First-principles data

HfZr2O6 in I4/mmm, at 1.5 GPa / BLYP / mean atomic volume: 11.3 A^3/atom